Within rev-vdW-DF2//r²SCAN+rVV10, the etch step (*N)2(*NH)Si(NH2) + HF(g) + HF(g) → (*N)(*NH)SiF(NH2) + *NH + HF(g) (HF breaking the Si-N back bond (to *N), with a second HF as the proton's relay) on amorphous Si₃N₄ substrate covered with NH₂ at 4.3 per nm² and NH at 4.3 per nm² (at the Si that starts bonded to N at 1.71, N at 1.71, N at 1.81 and N at 1.85 Å, whose 1.81 Å bond breaks, 1.16 nm² cell) (remark: r2SCAN+rVV10 missed its lab check on barriers; a higher saddle may lie on the way; its edge-sharing tetrahedra may be unusually reactive; one patch of a glass that a learned potential made; one site of one small amorphous model; the surface is metastable, as it has a lower form) is found to have a saddle-point energy relative to the separated-reactant asymptote of -0.18 eV and a reverse barrier from the adsorbed products of 1.30 eV. Within rev-vdW-DF2//r²SCAN+rVV10, the reaction [C2H3O2]* + MoOCl4 → Cl* + [C2H3O2]MoOCl3 at a full inhibitor layer of acetic acid (bound by AcOH + OH* → C2H3O2* + H2O; 3.4 per nm²), less one molecule per cell, on amorphous SiO₂ with 4.1 OH per 100 Å² of surface (1.45 nm² cell) (remark: not checked against measurements; from a constrained structure, not a true saddle; one patch of a glass that a learned potential made; the slab has a lower form) is found to have a ΔE‡ relative to the separated reactants of 1.06 eV and a reaction barrier from the adsorbed state of 1.86 eV. Within optB88-vdW//r²SCAN+rVV10, the reaction Ru(EtCp)(dmpd) → Ru(dmpd)* + EtCp* (Ru(EtCp)(dmpd) = (2,4-dimethylpentadienyl)(ethylcyclopentadienyl)ruthenium) at a full inhibitor layer of 3-hexyne (bound by hexyne → C6H9* + ½ H2; 2.8 per nm²) on clean TiN(100) surface (1.78 nm² cell) (remark: not checked against measurements; a surface atom is drawn up, over an unknown barrier; from a constrained structure, not a true saddle) is found to have a ΔE‡ relative to the separated reactants of 4.19 eV, a reaction barrier from the adsorbed state of 5.23 eV and a change in transition-state energy on inhibition, inhibited minus uninhibited, most favourable site on each surface of 4.00 eV. The reaction HfCp2Me2 → C12H15Hf* + H* (by C-H scission; HfCp2Me2 = bis(cyclopentadienyl)dimethylhafnium) on bare C54 TiSi₂(001) surface (1.57 nm² cell) was studied in optB88-vdW//r²SCAN+rVV10 (remark: r2SCAN+rVV10 missed its lab check on barriers; the slab has a lower form), where its ΔE‡ relative to the separated reactants equals -0.77 eV and its largest barrier from a minimum on the path itself equals 0.86 eV. Within ωB97M-V//r²SCAN+rVV10, the reaction O-H* + Mo(NtBu)2(NMe2)2 → O-Mo(NtBu)2(NMe2)* + HNMe2 (Mo(NtBu)2(NMe2)2 = bis(tert-butylimido)bis(dimethylamido)molybdenum) at a full inhibitor layer of butylphosphonic acid (bound by BuPO3H2 + OH* → PC4H10O3* + H2O; 5.4 per nm²) on amorphous Al₂O₃ with 7.2 OH per 100 Å² of surface (1.11 nm² cell) (remark: not checked against measurements; from a constrained structure, not a true saddle; one patch of a glass that a learned potential made; the reference layer relaxed to a lower form; the slab has a lower form) is found to have a ΔE‡ relative to the separated reactants of 16.75 eV and a change in transition-state energy on inhibition, inhibited minus uninhibited, most favourable site on each surface of 17.99 eV. Within r²SCAN+rVV10, the reaction Hf(NEtMe)4 → C12H31HfN4* + H* (by C-H scission; Hf(NEtMe)4 = tetrakis(ethylmethylamido)hafnium) at a full inhibitor layer of acetylacetone (enol) (bound by Hacac → C5H7O2* + ½ H2; 2.5 per nm²) on bare Ru(0001) (1.57 nm² cell) (remark: not checked against measurements; an unconfirmed saddle; the inhibitors move aside, over an unknown barrier) is found to have a ΔE‡ relative to the separated reactants of 0.60 eV, a reaction barrier from the adsorbed state of 1.75 eV and a change in transition-state energy on inhibition, inhibited minus uninhibited, most favourable site on each surface of 4.05 eV. Within ωB97M-V//r²SCAN+rVV10, the reaction [C2H3O2]* + Ru(tmm)(CO)3 → [C2H3O2]Ru(tmm)(CO)2* + CO (Ru(tmm)(CO)3 = tricarbonyl(trimethylenemethane)ruthenium) at a full inhibitor layer of acetic acid (bound by AcOH + OH* → C2H3O2* + H2O; 3.9 per nm²) on amorphous Ta2O5 with 4.7 OH per nm² (1.27 nm² cell) (remark: not checked against measurements; from a constrained structure, not a true saddle; one patch of a glass that a learned potential made; the slab has a lower form) is found to have a ΔE‡ relative to the separated reactants of 1.04 eV and a reaction barrier from the adsorbed state of 1.98 eV. Within rev-vdW-DF2//r²SCAN+rVV10, the reaction [S]* + Mo(NMe2)4 → NMe2* + [S]Mo(NMe2)3* (Mo(NMe2)4 = tetrakis(dimethylamido)molybdenum) at a full inhibitor layer of butanethiol (bound by BuSH → C4H9* + S* + ½ H2; 2.7 per nm²) on bare W(110) (1.48 nm² cell) (remark: not checked against measurements; the top may be a constrained point on the way into the layer) is found to have a ΔE‡ relative to the separated reactants of 0.02 eV.